- beta1-trinickel silicide, nickel vacancy (V_Ni) diffusion, path: the easiest: r2SCAN on a learned potential's paths diffusion energy barrier 1.10 eV
- ordered Mg0.25Cd0.75Te (I-42m), V_Mg defect: r2SCAN+rVV10 with HSE06 band edges (remark: further charges may be stable) number of unpaired electrons in the +2 charge state 0.00, number of unpaired electrons in the 0 charge state 0.00, number of unpaired electrons in the -1 charge state 1, number of unpaired electrons in the -2 charge state 0.00
- CuB0.875In0.125S2 (I-42d), random solid solution: r2SCAN average In–S nearest-neighbor distance 2.40 Å, average B–S nearest-neighbor distance 1.96 Å
- C12H12HoNaO12 (C2221), (001) surface, ending in O over O and O: r2SCAN+rVV10 surface energy σ 0.46 J m-2
- ordered CuGa0.5Al0.5Se2 (I-42m), Mg_Cu defect: HSE06 ε(+/0) − Ev 1.35 eV, Ec − ε(+/0) 0.02 eV
- rock-salt strontium oxide(110) (Fm-3m), outermost layer a half-occupied layer of SrO, subsurface SrO, from the bulk band edges: r2SCAN ionization energy 4.00 eV
- PuS2Br2 (C2/m): r2SCAN+rVV10 E_exf per unit area 12.3 meV Å⁻², exfoliation energy 56 meV per atom, exfoliation energy E_exf referenced to a more stable stacking sequence 12.7 meV Å⁻²
- ordered NbW0.25Mo0.75(100) (P4/mmm), outermost layer a half-occupied layer of Nb, subsurface WMo3: r2SCAN surface energy σ 3.37 J m-2
- bixbyite In2O3 (Ia-3), C on O's site next to a vacancy of O: r2SCAN (remark: C_O–v_O(+8) may not be converged; C_O–v_O(+6) may not be converged; the host may rearrange around C_O–v_O(+8)) ε(8+/6+) − Ev -0.13 eV
- Mg4MnO5(31-2) (C2/m), outermost layer Mg4MnO5, subsurface Mg4MnO5, from the bulk band edges: r2SCAN+U ionization energy 3.73 eV
- Ba4La3F17 (P1), F vacancy, site 1a at 0.52 -0.0 0.83, in the growth that favours it most: r2SCAN with HSE06 band edges (remark: further charges may be stable) formation energy E_f of the defect with charge +1 for a Fermi level at the top of the valence band -6.85 eV, formation energy E_f of the defect with charge -1 for a Fermi level at the top of the valence band 8.30 eV
- LuRu3O9 (P21/m), (001) surface, ending in half a plane of Ru over O, from the bulk band edges: r2SCAN electron affinity (EA) 6.49 eV
- Tb2RuB6 (Pbam), neutral B vacancy, site 4h at 0.11 0.97 0.5, B-rich: r2SCAN formation energy of the unrelaxed defect 3.32 eV, net magnetic moment change without the 4f contribution 0.0 μB
- Sr5P8 (C2/m), strontium vacancy (V_Sr) diffusion, ion charge: 2, path: the easiest: HSE06 on a learned potential's paths diffusion energy barrier 1.48 eV
- HgBiSb (I4mm): r2SCAN+rVV10 vertical distance between the top and bottom atoms of a layer 6.26 Å, relaxation strain of the exfoliated layer -0.4 %, interlayer d-spacing of the bulk 9.07 Å, closest atomic contact between neighboring layers 3.63 Å
- Ba6Ga5N(10-11) (R-3c), outermost layer Ga, subsurface Ba, Ba (out of Ba2Ga) and Ba and, on the other side, outermost layer Ga, subsurface Ba, BaGa (out of Ba2Ga) and Ba: r2SCAN average surface energy of the two slab faces 0.65 J m-2, directionally averaged mean tensile surface stress f 0.3 N/m